{"compound": "KAlBi", "space_group": "P21/m", "method": "r2SCAN meta-GGA", "crystal density [g/cm³]": 4.34, "E_hull (compound itself excluded from the hull) [meV per atom]": 37, "atomization energy per atom [eV/atom]": 2.57}
{"compound": "ZnB4Sb3", "space_group": "P1", "method": "r2SCAN+rVV10", "crystal density [g/cm³]": 5.60, "E_hull (compound itself excluded from the hull) [meV per atom]": 46, "atomization energy per atom [eV/atom]": 4.39, "density of states at the Fermi level [per eV per atom]": 0.08}
{"compound": "rhombohedral SrZnSn5", "space_group": "R3m, #160", "method": "r2SCAN meta-GGA", "crystal density [g/cm³]": 5.50, "E_hull (compound itself excluded from the hull) [meV per atom]": 74, "atomization energy per atom [eV/atom]": 2.99, "density of states at the Fermi level [per eV per atom]": 0.12}
{"compound": "trigonal Co2SbO6", "space_group": "P-31m, #162", "method": "r2SCAN meta-GGA", "crystal density [g/cm³]": 6.59, "E_hull (compound itself excluded from the hull) [meV per atom]": 34, "atomization energy per atom [eV/atom]": 4.52, "density of states at the Fermi level [per eV per atom]": 0.57}
{"compound": "LaSe2", "space_group": "P4/nmm", "system": "no spin", "method": "r2SCAN+rVV10", "crystal density [g/cm³]": 6.43, "atomization energy per atom [eV/atom]": 5.22, "density of states at the Fermi level [per eV per atom]": 0.151}
{"compound": "trigonal YNb3C3", "space_group": "P-3m1, #164", "method": "r2SCAN meta-GGA", "crystal density [g/cm³]": 6.96, "E_hull (compound itself excluded from the hull) [meV per atom]": 83, "atomization energy per atom [eV/atom]": 7.16, "density of states at the Fermi level [per eV per atom]": 0.49}
{"compound": "tetragonal Mn3RuSi", "space_group": "P4/nmm, #129", "method": "r2SCAN meta-GGA", "crystal density [g/cm³]": 7.29, "E_hull (compound itself excluded from the hull) [meV per atom]": 49, "atomization energy per atom [eV/atom]": 4.45, "density of states at the Fermi level [per eV per atom]": 0.46}
{"compound": "NiGe6", "space_group": "P21", "method": "r2SCAN meta-GGA", "crystal density [g/cm³]": 5.85, "E_hull (compound itself excluded from the hull) [meV per atom]": 63, "atomization energy per atom [eV/atom]": 4.00, "density of states at the Fermi level [per eV per atom]": 0.10}
{"compound": "rhombohedral In3Bi", "space_group": "R-3, #148", "system": "nonmagnetic calculation", "method": "r2SCAN+rVV10", "crystal density [g/cm³]": 8.12, "atomization energy per atom [eV/atom]": 2.61, "density of states at the Fermi level [per eV per atom]": 0.448}
{"compound": "NiTiB6N6F6", "space_group": "P312", "method": "r2SCAN+rVV10", "crystal density [g/cm³]": 3.02, "E_hull (compound itself excluded from the hull) [meV per atom]": 42, "atomization energy per atom [eV/atom]": 6.16}
{"compound": "Ti4RuGe", "space_group": "P-3m1", "method": "r2SCAN meta-GGA", "crystal density [g/cm³]": 6.50, "E_hull (compound itself excluded from the hull) [meV per atom]": 83, "density of states at the Fermi level [per eV per atom]": 0.45}
{"compound": "tetragonal SrSb2Te4", "space_group": "I4/mmm, #139", "method": "r2SCAN meta-GGA", "crystal density [g/cm³]": 5.77, "E_hull (compound itself excluded from the hull) [meV per atom]": 131, "atomization energy per atom [eV/atom]": 2.82, "density of states at the Fermi level [per eV per atom]": 0.31}
{"compound": "trigonal Ba3Ti3O6(BO3)2", "space_group": "P31m, #157", "system": "nonmagnetic calculation", "method": "r2SCAN+rVV10", "crystal density [g/cm³]": 5.01, "atomization energy per atom [eV/atom]": 6.69}
{"compound": "tetragonal CuBe4O5", "space_group": "P-4m2, #115", "method": "r2SCAN+U", "crystal density [g/cm³]": 3.94, "E_hull (compound itself excluded from the hull) [meV per atom]": 23}
{"compound": "orthorhombic VMn2C2", "space_group": "Cmcm, #63", "method": "r2SCAN meta-GGA", "crystal density [g/cm³]": 6.35, "atomization energy per atom [eV/atom]": 5.42, "density of states at the Fermi level [per eV per atom]": 0.403}
{"compound": "hexagonal CoPdSi", "space_group": "P-62m, #189", "method": "r2SCAN meta-GGA", "crystal density [g/cm³]": 8.46, "E_hull (compound itself excluded from the hull) [meV per atom]": 79, "atomization energy per atom [eV/atom]": 4.92, "density of states at the Fermi level [per eV per atom]": 0.46}
{"compound": "tetragonal InAlSe2S", "space_group": "I4_1/amd, #141", "method": "r2SCAN+rVV10", "crystal density [g/cm³]": 4.83, "E_hull (compound itself excluded from the hull) [meV per atom]": 69, "atomization energy per atom [eV/atom]": 3.83}
{"compound": "Zn2OTe", "space_group": "P-4m2", "method": "r2SCAN+rVV10", "crystal density [g/cm³]": 6.16, "E_hull (compound itself excluded from the hull) [meV per atom]": 321, "atomization energy per atom [eV/atom]": 2.96, "density of states at the Fermi level [per eV per atom]": 0.07}
{"compound": "hexagonal MnFe8P", "space_group": "P6_3/mmc, #194", "method": "r2SCAN meta-GGA", "crystal density [g/cm³]": 7.52, "E_hull (compound itself excluded from the hull) [meV per atom]": 76, "atomization energy per atom [eV/atom]": 4.48, "density of states at the Fermi level [per eV per atom]": 0.51}
{"compound": "monoclinic SnNbF6", "space_group": "P2_1/c, #14", "method": "r2SCAN+rVV10", "crystal density [g/cm³]": 4.68, "E_hull (compound itself excluded from the hull) [meV per atom]": -8, "atomization energy per atom [eV/atom]": 4.95}
{"compound": "tetragonal Fe3H", "space_group": "I-4m2, #119", "method": "r2SCAN meta-GGA", "crystal density [g/cm³]": 7.41, "E_hull (compound itself excluded from the hull) [meV per atom]": 30, "atomization energy per atom [eV/atom]": 4.05, "density of states at the Fermi level [per eV per atom]": 0.36}
{"compound": "triclinic Co2InAlO6", "space_group": "P-1, #2", "method": "r2SCAN+U", "crystal density [g/cm³]": 5.43}
{"compound": "trigonal LiTi2VS4", "space_group": "P-3m1, #164", "method": "r2SCAN meta-GGA", "crystal density [g/cm³]": 3.70, "E_hull (compound itself excluded from the hull) [meV per atom]": 34, "atomization energy per atom [eV/atom]": 4.95, "density of states at the Fermi level [per eV per atom]": 0.33}
{"compound": "GeMoO4", "space_group": "P2/c", "method": "r2SCAN meta-GGA", "crystal density [g/cm³]": 5.90, "E_hull (compound itself excluded from the hull) [meV per atom]": 153, "atomization energy per atom [eV/atom]": 5.29}